Computed values

Cd₄ZnS₄Te (Imm2) by TASK → computed VBM–CBM gap 1.86 eV